{"formula": "Pd₂PtCu", "sg": "P4/mmm, tetragonal", "xc": "SevenNet-0 (machine-learned potential)", "bulk modulus [GPa]": 200}